First-principles data

At the DFT-r2SCAN level, the point defect Ni_{i} in luzonite-type Ga3AlAs4 (an ordered alloy) shows a Bader charge on Ni for defect charge state q = +1 of 0.04 e and a Bader charge on Ni for defect charge state q = 0 of -0.17 e.